Computed values

Measurements on GaAs (cubic, F-43m) find an electron affinity of 4.07 eV. a (0001)-oriented GaAs surface [R$\bar{3}$m] (6.7 Å slab) was studied in PBE0@PBE, where its electron affinity equals 3.20 eV.

Within r2SCAN meta-GGA, a (10$\bar{1}$0)-oriented Ta$_2$HfC$_3$ surface [P$\bar{3}$m1] (8.3 Å slab) (remark: doubtful: it includes the strain energy of another functional's geometry) is found to have a surface energy per unit area of 3.79 J/m².

Within GGA-PBE, the (010) surface plane of Ba6SiGeI4 [Fdd2, No. 43] (10.7 Å thick) is found to have an electron affinity of 2.23 eV.

A 2D sheet of HfSe$_2$ [P6$_3$/mmc] (number of layers: 1) was studied in DFT-LDA, where its VBM depth below vacuum equals 6.52 eV.

Within GGA-PBE, a (110)-oriented GeSiO$_4$ surface [C222$_1$] (10.2 Å slab) is found to have an electron affinity of 4.41 eV.

Ge replacing B in Al$_2$GaBAs$_4$ [Pm] (substituted fraction x = 1/4) was studied in rSCAN, where its calculated width of the largest electronic gap close to E$_F$ equals 0.335 eV and its calculated energy gap between occupied and unoccupied states equals 0.000 eV.

AlFeCo$_2$ [P4/mmm] was studied in GGA-PBE, where its bulk modulus equals 187 GPa.

Co substituting for Fe (13-fold site) in Fe3C [Pnma] (1 in 24) was studied in GGA-PBEsol, where its a-axis lattice constant equals 4.931 angstrom, its lattice constant b equals 6.680 angstrom, its length of lattice vector c equals 4.373 angstrom, its average distance from the dopant site to its 2 nearest neighbors equals 1.946 angstrom and its relative change in volume per atom equals 0.041 %.

A 2D sheet of HfSSe [P3m1] (3L) was studied in GGA-PBE (remark: doubtful), where its VBM depth below vacuum equals 6.01 eV.

Within revPBE, a (001)-cut slab of InSc$_2$N$_3$ (roughly 10 Å in thickness, a {110} face of the cubic parent, outermost scandium substituted with aluminum) is found to have a VBM depth below vacuum of 4.62 eV.

Li substituting for Hg (next to 3 S and 1 Te) in Hg2STe [R3m] (1 in 14) was studied in PET-MAD-S 1.6 (machine-learned potential), where its energy of substitution equals -1.79 eV.

La substituting for Ba (20-fold site) in orthorhombic Ba2SiO4 [Pnma] (1 in 8) was studied in HSE06@PBE, where its calculated width of the largest electronic gap close to E$_F$ equals 5.463 eV, its calculated energy gap between occupied and unoccupied states equals 1.197 eV, its total magnetic moment per cell equals 1 Bohr magnetons and its max. atomic spin moment m$_s$ equals 0.231 Bohr magnetons.